a-Ga-Zn-O (cation ratio Ga:Zn = 5:1), O atom (bonded to 3 Ga; 3.09 Å from the defect) at an O vacancy with one H 2.4 Å away (charge -1; as H on metal; the missing O was bonded to 3 Ga; the metals nearest to the vacant site are Ga at 1.5 Å, Ga at 1.7 Å, Ga at 2.1 Å, Ga at 3.1 Å and Zn at 3.4 Å) by LAK on r²SCAN geometries (remark: such values missed their lab check; a learned potential made the glass; metals trap two of the electrons) => nuclear quadrupole coupling constant C_Q of ¹⁷O 3.27 MHz
a-In-Zn-O (cation ratio In:Zn = 2:1), O atom (bonded to 2 In and 2 Zn; 3.30 Å from the defect) at interstitial H (charge +1; as a hydroxyl; nearest metals In at 2.5 Å, In at 2.6 Å, Zn at 2.7 Å, In at 2.8 Å and Zn at 2.9 Å) by LAK on r²SCAN geometries (remark: such values missed their lab check; a learned potential made the glass; the sign means little, as η is near 1) => nuclear quadrupole coupling constant C_Q of ¹⁷O 3.29 MHz